formula, functional, closest C(ads)–Si(surf) contact [Å], closest C(ads)–Mo(surf) contact [Å], closest H(ads)–Mo(surf) contact [Å], maximum C–H bond distance in the adsorbate [Å]
"CH2/MoSi2(110) (tetragonal phase, Mo/Si-terminated)", rev-vdW-DF2, 1.94, 2.41, 2.00, 1.19